Computed values

r2SCAN on HSE06 geometries gives the Nb interstitial (Nb_i) in diamond cubic Si (charge +2, spin 3/2, about Td symmetry, nucleus: Si with 4 Si at 2.34 to 2.44 Å and 1 Nb at 2.49 Å, 2.49 Å from the atom with the most spin, mean of 4 alike) (remark: sensitive to the k-mesh; the isotropic part lacks core polarization) a ²⁹Si isotropic hf coupling (Axx + Ayy + Azz)/3 of 11.2 MHz and an A_dip(²⁹Si) (A∥ = A_iso + 2A_dip) of 0.01 MHz.
r2SCAN+rVV10 gives rock salt AlN with Mg on 8.33% of the cation sites and Si on 8.33% of the cation sites (stress-free, one quasi-random Al40Mg4Si4N48 cell) (remark: the same calculation in HSE06 missed its lab check) a calculated Eg (counting any defect levels) of 4.54 eV.
optB88-vdW//rev-vdW-DF2 gives dissociation of adsorbed SiH2CH3 into SiHCH3* and H* on Si-terminated NbSi2(10-12) (remark: the same calculation in rev-vdW-DF2 missed its lab check; further bonds break past the saddle) an energy barrier for the surface reaction from the adsorbed initial state of 0.08 eV.
DFT (r2SCAN) predicts that H at an interstitial site in amorphous In-Zn oxide (In:Zn = 1:2 at. ratio) (+1 charge state, OH with O bonded to Zn×2 (2.05/2.12 Å) and In (2.25 Å), d(H···O) = 2.17 Å to the next O) (remark: a learned potential made the glass; this method's wavenumbers just missed their lab check) has a harmonic vibrational frequency of the O-H stretch of 3653 1/cm, a bond length d(O-H) of 0.971 Å and a Bader charge of H of 0.57 e.
scalar-relativistic r2SCAN gives a pair of neutral In and Tl atoms in vacuum (lowest-energy state found, classical scattering from the repulsive branch, as a function of c.m. collision energy) (remark: not checked against measurements) a diffusion cross section at 100 eV of 5.87 Å², a diffusion cross section at 300 eV of 3.89 Å², a diffusion cross section at 1000 eV of 2.23 Å² and a diffusion cross section at 3000 eV of 1.25 Å².
scalar-relativistic CCSD(T) gives a pair of neutral P and Cd atoms in vacuum (lowest-energy state found, classical scattering from the repulsive branch, as a function of c.m. collision energy) (remark: not checked against measurements; a point of its curve is missing; less sure, as one determinant describes the pair poorly) a diffusion cross section at 1000 eV of 1.23 Å² and a diffusion cross section at 3000 eV of 0.592 Å².
HSE06 on r2SCAN geometries gives a Ga atom (neighbours O at 1.88, 1.88 and 1.88 Å; nearest metal Ga at 3.01 Å; 2.19 Å from the defect) with the most spin in its sphere at an O vacancy (charge +1; the missing O was bonded to 2 Ga and 1 Zn; nearest metals Ga at 1.8 Å, Zn at 2.1 Å, Ga at 2.2 Å, Zn at 2.8 Å and Ga at 3.2 Å) in a-InGaZnO (In:Ga:Zn = 2:3:1) (remark: not checked against measurements; a learned potential made the glass; it may ionize in a larger cell; this method's Ga and In couplings were 30 to 70% too small in two measured radicals; the isotropic part lacks core polarization; this form is never the stable one in HSE06) a Fermi contact term of the ⁶⁹Ga nucleus of 2811 MHz, a ⁶⁹Ga hyperfine tensor eigenvalue closest to zero of 2748 MHz, a principal ⁶⁹Ga hyperfine coupling constant of intermediate magnitude of 2749 MHz and a ⁶⁹Ga HFC tensor principal value of greatest magnitude of 2937 MHz.
B3LYP-D4/C-PCM predicts that the second transition state in the aqueous oxidation of the Ge-Si bond of Ge(SiH3)F2-SiH3 (a cluster model of SiGe) by H2O2 (3 further explicit waters, etchant at 1 mol/L, multistep oxidation; at this point: Ge-O forms, O-O breaks and H transfer) has a germanium–silicon separation along the bond to the leaving group of 4.388 Å, a modulus of the imaginary frequency ωi of 429 1/cm, a germanium–oxygen separation along the forming bond of 2.609 Å and a bond angle between the attacking and departing groups of 74 °.
hybrid DFT (HSE06) gives an O vacancy near the interface of amorphous HfO2 on amorphous In3GaZn2O8 (0.4 Å into the amorphous HfO2 from interface 1, at a site bonded to 2 Hf + 1 In + 1 Zn) (remark: one site in one model) a net spin polarization N↑ − N↓ in charge state 0 of 0.00 μ_B and a shortest distance between neighbouring atoms across the vacancy, Zn-In, charge state 0 of 2.65 Å.
harmonic transition-state theory on RPBE//rev-vdW-DF2 gives the decomposition of surface-bound RuO3 to surface-bound RuO2 and oxygen adatom on Ru(10-15) (remark: the barrier may be too low, as DFT didn't follow the whole path) a base-10 logarithm of the forward reaction rate constant in s⁻¹ at 200 °C of 11.4, a base-10 logarithm of the forward reaction rate constant in s⁻¹ at 300 °C of 11.6, a base-10 logarithm of the forward reaction rate constant in s⁻¹ at 400 °C of 11.8, a base-10 logarithm of the per-site reverse rate constant in s⁻¹ at 300 °C and unit coverages of 2.3 and a log10 of the reactive uptake coefficient per gas-surface collision at T = 300 °C of 0.0.
CCSD(T)//PBE0-D3(BJ) predicts that the gas-phase reaction SiMe3(OtBu) → SiMe3(OH) + Me2C=CH2 (remark: not checked against measurements) has a Δ‡H at 298 K (one step) of 246.1 kJ mol⁻¹.
CCSD(T)//PBE0-D3(BJ) predicts that the gas-phase reaction SeH(OtBu) → SeH + OtBu (remark: not checked against measurements) has a bond strength as the dissociation enthalpy at T = 298 K of 221.4 kJ mol⁻¹.
r2SCAN+rVV10 predicts that SiMe3(NMe2) adsorbed on bare θ-TaN(0001), ending in Ta (adsorbed as the whole molecule, 1.12 per square nanometre) (remark: the surface is metastable, as it has a lower form; at best metastable, as a reacted form is lower in r2SCAN+rVV10) has a deformation energy of the substrate of 0.18 eV, a deformation energy of the adsorbate of 0.38 eV, an interaction energy between the distorted adsorbate and distorted surface of -1.81 eV and a non-local van der Waals contribution to the adsorption energy of -0.73 eV.
r2SCAN+rVV10//rev-vdW-DF2 gives cyclo-C(CH2CH3)CH2CH2CH2CH2CH adsorbed on Mo(110) (remark: the same calculation in rev-vdW-DF2 missed its lab check) an E_ads (negative if bound) of -1.86 eV and a formation energy relative to CH4(g) and H2(g) of 5.33 eV.
optB88-vdW//rev-vdW-DF2 predicts that the reaction AlCpCl2* → AlCpCl* + Cl* on Al/Ni-terminated NiAl(110) (remark: the same calculation in rev-vdW-DF2 missed its lab check) has an energy barrier for the surface reaction from the adsorbed initial state of 0.39 eV and a saddle-point energy with respect to the gaseous reactant of -1.38 eV.
DD-r2SCAN predicts that P incorporated on the O sublattice (P_O) in MgO (Fm-3m) (spin magnetic moments of 1 and 0 μB in charge states 0 and -1, respectively) has a (0/−) level relative to the valence band maximum of 4.27 eV and a (0/−) level's depth below the conduction band minimum of 4.35 eV.
hybrid DFT (HSE06) predicts that Hf on In's site next to a vacancy of In in InGaZnO4 (P2/m) (with its cations ordered, in its lowest form at each charge) (remark: not checked against measurements) has a trace of the relaxation volume tensor for q = -2, EF at the VBM of -0.2 Å^3, a relaxation volume ΔV_rel of the -2 charge state, Fermi energy at the conduction band edge of -7.6 Å^3, a dE_f/dε_∥ ((001) biaxial strain, tension positive, charge state -2, EF = E_VBM) of -10 meV/% and a slope of defect formation energy vs. tensile strain, uniaxial stress along [100], charge -2, Fermi level at the valence band edge of 5 meV/%.
r2SCAN+rVV10 gives one H2O molecule in borophosphosilicate glass (BPSG) with 3 B and 2 P atoms per 14 Si atoms (Si28B6P4O75 cell) (transition state at the bottleneck of one simulation cell, in a ring of 5 Si, 1 B, 1 P and 7 O atoms, centered 2.12 Å from the nearest atom of the unperturbed glass, shortest contact H–O 1.91 Å) (remark: the glass is a bond-switching model; a lower path may be missing) a molecular Bader charge of 0.02 e, a maximum bond length in the molecule of 0.971 Å, a maximum host-atom displacement of 0.45 Å and a strain energy of the glass network of 0.41 eV.
RPBE//rev-vdW-DF2 predicts that the reaction CoCp2* + H* → Co(Cp)* + CpH* on Co/Si-terminated CoSi(100) (remark: the path may rise further; only an estimate, as no saddle converged) has an E_act vs. separately adsorbed reactants of 1.82 eV.
rev-vdW-DF2//r2SCAN+rVV10 gives the reaction [C2H3O2]* + Ru(C6H6)(chd) → [C2H3O2]Ru(C6H6)* + chd (Ru(C6H6)(chd) = (benzene)(1,3-cyclohexadiene)ruthenium) at a full inhibitor layer of acetic acid (bound by AcOH + OH* → C2H3O2* + H2O; 0.7 per nm²) on methylated amorphous SiO2 with 2.8 Si-CH3/nm² and 1.4 OH/nm² (model of SiOCH) (cell footprint 1.45 nm²) (remark: not checked against measurements; one patch of a glass that a learned potential made; the separated products may be too high; the slab may have a lower form) a ΔE_rxn (separated reactants → separated products) of 3.20 eV.
ωB97M-V/C-PCM//B3LYP-D4 with no outer waters gives the binding of the HO2⁻ anion to [Mg(H2O)6]²⁺ yielding [Mg(HO2)(H2O)5]⁺ + H2O in water (ligand, in any protonation state: peroxide) (remark: the same calculation in ωB97M-V/SMD missed its lab check) a decadic logarithm of the complexation constant at 25 °C of 13.5.
transition-state theory on RPBE gives an isolated Cu adatom on a pseudomorphic Ni monolayer on Co(0001) (remark: not checked against measurements; the added element's arrangement is assumed; only a scale, as the barrier is under 3 kT) a single-path hopping rate in the most favourable direction at 25 °C of 1.8e+11 s⁻¹, a single-path hopping rate in the most favourable direction at 100 °C of 2.7e+11 s⁻¹, a single-path hopping rate in the most favourable direction at 250 °C of 4.6e+11 s⁻¹ and a single-path hopping rate in the most favourable direction at 400 °C of 6e+11 s⁻¹.
r2SCAN+rVV10 predicts that wurtzite AlN with Hf on 6.25% of the cation sites and compensating vacancies on 2.08% of the cation sites ((0001) film at +2% biaxial strain, one quasi-random Al44Hf3N48 cell) has a Q_Bader(Al), mean of 2.50 e, a Q_Bader(Hf), mean of 2.36 e and a Q_Bader(N), mean of -2.44 e.
PBEsol on rescaled r2SCAN geometries (VASP) gives Sn_Sb at the (110) APB in GaSb (F-43m) (q = -1) (remark: not checked against measurements) a ΔE_seg (site adjacent to the fault plane, nearest position, negative = segregation favored) of -0.192 eV.
RPBE//rev-vdW-DF2 predicts that CH3(ads) on HfSi(210) (Si-term., b < c < a) (remark: the same calculation in rev-vdW-DF2 missed its lab check on binding energies) has an adsorption free energy in the harmonic approximation at 200 °C and 10 Pa of -0.06 eV, an adsorption free energy in the harmonic approximation at 300 °C and 10 Pa of 0.19 eV and an adsorption free energy in the harmonic approximation at 400 °C and 10 Pa of 0.43 eV.
transition-state theory on rev-vdW-DF2//r2SCAN+rVV10 gives MoO2Br2 adsorbed on a full inhibitor layer of acetylacetone (enol) (bound by Hacac + OH* → C5H7O2* + H2O; 3.6 per nm²), less one molecule per cell, on amorphous Al2O3 with 7.2 OH per nm² (1.11 nm² cell, gas at 10 Pa) (remark: not checked against measurements; one patch of a glass that a learned potential made; the slab has a lower form; with estimated vibrations) a log10 of the fractional coverage of physisorbed or chemisorbed intact molecules in equilibrium with the gas at 400 °C, not counting reactions of -8.2.
rev-vdW-DF2 predicts that SiH2Cl2 adsorbed on a bare TiN(100) slab (adsorbed as the whole molecule, 0.86 per square nanometre) (remark: the same calculation in r2SCAN+rVV10 missed its lab check; at best metastable, as a reacted form is lower in r2SCAN+rVV10) has an adsorption energy E_ads (negative = exothermic) of -1.51 eV.
DFT (r2SCAN) predicts that an O atom (bonded to 4 Zn; 3.61 Å from the defect) (the higher in coupling of 2 such) at interstitial H (charge +1; as a hydroxyl; nearest metals Zn at 2.3 Å, Zn at 2.4 Å, Zn at 2.4 Å, Zn at 2.6 Å and Zn at 2.7 Å) in amorphous In-Ga-Zn oxide (In:Ga:Zn = 1:1:4) (remark: such values missed their lab check; a learned potential made the glass; includes a lasting rearrangement of the glass) has an oxygen-17 quadrupolar coupling C_Q of 2.15 MHz and an asymmetry parameter η of the electric field gradient tensor of 0.71.
ωB97M-V//ωB97X-D3(BJ) gives the gas-phase dissociation GeH(OMe)2⁻ → GeH(OMe)⁻ + OCH3 (remark: not checked against measurements) an E_diss at 0 K of 3.61 eV.
DFT (r2SCAN) predicts that a regular Al-O bond near the interface of amorphous Al2O3 on amorphous SiO2 (0.6 Å into the amorphous Al2O3 from interface 1, total charge 0, reaction: Al-O + H2O → Al-OH + H-O) (remark: one path at one site in one model; the bonds that change differ from those named; an end point may not be fully relaxed; more than one step, with one saddle converged; not checked against measurements) has a forward energy barrier of 1.17 eV.
ωB97X-D3(BJ) gives the gas-phase reaction Si(CH3)3(NHSi(CH3)3) + cyclo[OSiH2OSiH2] → Si(CH3)3(NHSiH2OSiH2OSi(CH3)3) (second reactant: a molecular model of a siloxane ring of two Si; surface modeled: silica) a distance in the product between the formerly bonded Si and N atoms of 5.20 Å, a product Mayer bond order for the broken silicon–nitrogen bond of 0.00, a newly formed Si–O bond distance in the product of 1.66 Å, a Mayer bond index for the Si-O bond formed in the product of 1.03, a newly formed Si–N bond distance in the product of 1.71 Å and a Mayer bond index for the Si-N bond formed in the product of 1.16.
LDA on r2SCAN+rVV10 geometries predicts that a free-standing HfO2 slab (parent phase: monoclinic P21/c, orientation: (011), cation layers: 8) (H2O uptake: 5 per 37 Å² per face) (remark: not checked against measurements) has a relative energy ΔE taking the bulk m-phase (P21/c) and isolated H2O at 0 K as zero of -410.7 meV per cation.